compound; space group; case; theory; remark; result
Nb (niobium metal); Im-3m; substitutional Ga on the Nb site at the 1/2⟨111⟩ edge dislocation, slip vector 1/2⟨111⟩ on (110), line sense along ⟨112⟩, one defect per 8.0 Å of dislocation length; RPBE on PBEsol geometries; the same calculation in r2SCAN missed its lab check in other metals; defect–dislocation interaction energy, with attraction counted as positive 0.40 eV
Si; Fd-3m; interstitial Cl at the perfect screw dislocation, Burgers vector 1/2⟨110⟩, line along ⟨110⟩, core structure: glide set, reconstructed with a double period, one defect per 15.4 Å of line; dielectric-dependent r2SCAN hybrid on r2SCAN geometries; the same calculation in r2SCAN missed its lab check; segregation energy to the dislocation for charge state +1, sign chosen so that positive means attraction 2.83 eV
SiC; P63mc; interstitial Li at the Si core of the Frank partial of vacancy type, 4H polytype, Burgers vector 1/4[0001], line along ⟨11-20⟩, fault plane (0001), lowest core structure found, one defect per 12.3 Å of line; dielectric-dependent r2SCAN hybrid on r2SCAN geometries; "the same calculation in r2SCAN missed its lab check in Si; the clean core has a lower form, which was corrected for"; segregation energy to the dislocation for charge state +1, sign chosen so that positive means attraction 1.41 eV
InP; F-43m; interstitial Be at the P core of the 90° Shockley partial, Burgers vector 1/6⟨112⟩, line along ⟨110⟩, glide plane (111), core structure: glide set, with the double-period reconstruction, one defect per 16.7 Å of line; HSE06 on r2SCAN geometries; the same calculation in r2SCAN missed its lab check in Si; Eb to the dislocation (Eb > 0 attractive), EF at midgap, q_core = 0, q_bulk = +2 1.14 eV
GaAs; F-43m; interstitial Li at the As core of the 90° Shockley partial, Burgers vector 1/6⟨112⟩, line along ⟨110⟩, glide plane (111), core structure: glide set, with the double-period reconstruction, one defect per 16.0 Å of line; r2SCAN; "this method missed its lab check in Si; the core shifts or is rebuilt, so it depends on the defects' spacing; includes the potential of a charged line, which depends on the cell"; "Eb to the dislocation (Eb > 0 attractive), EF − E_VBM = 0.2 eV -0.05 eV; Eb to the dislocation (Eb > 0 attractive), EF − E_VBM = 0.82 eV 1.85 eV"
GaN (gallium(III) nitride); P6₃mc; interstitial H atom at an edge-type threading dislocation (a-type), Burgers vector 1/3⟨11-20⟩, line along [0001], glide plane (1-100), core structure: 8 ring, one defect per 10.4 Å of line; r2SCAN; "this method missed its lab check in Si; the clean core has a lower form, which was corrected for; the core shifts or is rebuilt, so it depends on the defects' spacing"; "segregation energy to the dislocation for charge state +1, sign chosen so that positive means attraction 2.57 eV; segregation energy to the dislocation for charge state -1, sign chosen so that positive means attraction 3.95 eV"
ZnO (zinc(II) oxide); P6₃mc; Na interstitial at the c-type screw TD, b = [0001], u = [0001], lowest-energy core of those found, linear defect density 1/(10.4 Å); r2SCAN; "this method missed its lab check in Si; the core shifts or is rebuilt, so it depends on the defects' spacing"; segregation energy to the dislocation for charge state +1, sign chosen so that positive means attraction 2.01 eV
GaSb; F-43m; P on Sb's site at the Ga core of the 30° Shockley partial, Burgers vector 1/6⟨112⟩, line along ⟨110⟩, glide plane (111), core structure: glide set, with its core atoms paired along the line, one defect per 17.3 Å of line; HSE06 on r2SCAN geometries; "the same calculation in r2SCAN missed its lab check in Si; an electronic state is unsure"; segregation energy to the dislocation for charge state 0, sign chosen so that positive means attraction 0.20 eV